Computed values

With DFT (LDA), we obtain for NiAs-type niobium monosulfide in P63/mmc (uniaxial ε_[1-100] = +2%, ε_⊥ = 0) a calculated band gap of 0.00 eV.
With DFT-HSE06, we obtain for Si6CSn2Ge3 in C2 a calculated band gap of 0.42 eV.